Calculated properties

At the r2SCAN level, ordered Sc$_{0.75}$In$_{0.25}$N (No. 123) shows a calculated band-gap energy of 0.72 eV.